{"compound": "(11-20) TiZrAs2 surface", "space_group": "R3m, No. 160", "system": "film thickness 7.3 Å", "method": "BLYP", "vacuum work function [eV]": 3.6}
{"compound": "(100) CuAgCo2 surface", "space_group": "I4/mmm, No. 139", "system": "film thickness 7.1 Å", "method": "PBEsol", "vacuum work function [eV]": 4.6}
{"compound": "(001) SnPdBa surface", "space_group": "P213, No. 198", "system": "film thickness 10.6 Å", "method": "HSE06", "vacuum work function [eV]": 3.2}
{"compound": "PdPt2Fe3", "system": "(101)-oriented film, thickness ≈ 10 Å, indexed as {301} in the underlying tetragonal cell, Ag substituted for the outermost Pt", "method": "v2-sregTM", "vacuum work function [eV]": 4.4}
{"compound": "(001) TiSi2-type Al2Ru surface", "system": "film thickness 11.0 Å", "method": "rSCAN", "vacuum work function [eV]": 4.6}
{"compound": "(11-20) CuAuBa2 surface", "space_group": "R3m, No. 160", "system": "film thickness 11.4 Å", "method": "LDA", "vacuum work function [eV]": 2.8}
{"compound": "VTi2WC4", "system": "(11-20)-oriented film, ca. 8 Å thick, outermost titanium exchanged for niobium", "method": "LDA", "vacuum work function [eV]": 4.3}
{"compound": "(11-20) AuPt2Fe surface", "space_group": "R-3m, No. 166", "system": "film thickness 4.1 Å", "method": "HSE06", "vacuum work function [eV]": 4.7}
{"compound": "(010) RuHf2Si2 surface", "space_group": "C2/m, No. 12", "system": "film thickness 8.0 Å", "method": "HISS", "vacuum work function [eV]": 4.5}
{"compound": "(001) Sb3Te2Se2 surface", "space_group": "C2/m, No. 12", "system": "film thickness 14.3 Å", "method": "HISS", "vacuum work function [eV]": 4.2}
{"compound": "(100) BiPd4Pt4 surface", "space_group": "I4/mmm, No. 139", "system": "film thickness 12.7 Å", "method": "PBEsol", "vacuum work function [eV]": 4.9}
{"compound": "(10-10) In3Pt2Ca3 surface", "space_group": "P-62m, No. 189", "system": "film thickness 6.4 Å", "method": "v2-sregTM", "vacuum work function [eV]": 3.0}
{"compound": "(101) Ni2ScGe3 surface", "space_group": "I4/mmm, No. 139", "system": "film thickness 7.7 Å", "method": "HSE06", "vacuum work function [eV]": 4.7}
{"compound": "(100) Os2PuSi2 surface", "space_group": "I4/mmm, No. 139", "system": "film thickness 8.2 Å", "method": "PBEsol", "vacuum work function [eV]": 4.4}
{"compound": "(010) Pd2Ta surface", "space_group": "Immm, No. 71", "system": "film thickness 5.8 Å", "method": "HSE06", "vacuum work function [eV]": 4.3}
{"compound": "Ta2NiSe6", "system": "isolated sheet", "method": "HSE06", "vacuum work function [eV]": 5.2}
{"compound": "AsP", "space_group": "R-3m, No. 166", "system": "isolated sheet, 3-layer", "method": "HSE06+D3(BJ)", "remark": "doubtful", "vacuum work function [eV]": 3.8}
{"compound": "Nb4Au", "space_group": "C2/m", "system": "(100) surface, 20.2 Å film", "method": "HSEsol", "vacuum work function [eV]": 3.5}
{"compound": "(11-20) Cu3Ir surface", "space_group": "R-3m, No. 166", "system": "film thickness 7.8 Å", "method": "LDA", "vacuum work function [eV]": 4.7}
{"compound": "(101) IrNb surface", "space_group": "P4/mmm, No. 123", "system": "film thickness 11.4 Å", "method": "r2SCAN", "remark": "doubtful: the cells may differ in a second way, such as a distortion that only some of them made, so their differences needn't come from the stated change", "vacuum work function [eV]": 4.2}
{"compound": "ScInAlN3", "space_group": "C2/c", "system": "(010) surface, 14.0 Å film", "method": "LDA", "vacuum work function [eV]": 5.0}
{"compound": "(110) PdRuZr2 surface", "space_group": "P4/mmm, No. 123", "system": "film thickness 6.8 Å", "method": "r2SCAN", "vacuum work function [eV]": 4.0}
{"compound": "Ca2Ni", "space_group": "Pnma", "system": "(010) surface, 3.9 Å film", "method": "r2SCAN", "vacuum work function [eV]": 2.9}
{"compound": "CaCoPdGe2", "space_group": "I-4m2", "system": "(100) surface, 6.1 Å film", "method": "PBEsol", "vacuum work function [eV]": 4.1}
{"compound": "(100) RhCaSi surface", "space_group": "P4/nmm, No. 129", "system": "film thickness 8.2 Å", "method": "r2SCAN", "vacuum work function [eV]": 3.4}
{"compound": "PdSc", "system": "(110)-oriented film, thickness: approx. 9 Å", "method": "HSE06", "vacuum work function [eV]": 2.7}
{"compound": "(110) WNbTaSi6 surface", "space_group": "Fmm2, No. 42", "system": "film thickness 8.0 Å", "method": "PBEsol", "vacuum work function [eV]": 4.8}
{"compound": "(010) Mo4W3Ta surface", "space_group": "Immm, No. 71", "system": "film thickness 11.2 Å", "method": "r2SCAN", "vacuum work function [eV]": 4.7}
{"compound": "(10-10) FeMn3Hf2 surface", "space_group": "P63/mmc, No. 194", "system": "film thickness 12.5 Å", "method": "PBEsol", "vacuum work function [eV]": 3.9}
{"compound": "(010) Cu5Ag surface", "space_group": "Cmmm, No. 65", "system": "film thickness 5.5 Å", "method": "PBEsol", "vacuum work function [eV]": 4.7}
{"compound": "ScCoTiSi2", "space_group": "C2/m", "system": "(010) surface, 7.7 Å film", "method": "HSE03", "vacuum work function [eV]": 4.3}
{"compound": "SnSi8C", "space_group": "R3m", "system": "(11-20) surface, 5.6 Å film", "method": "LDA", "vacuum work function [eV]": 4.7}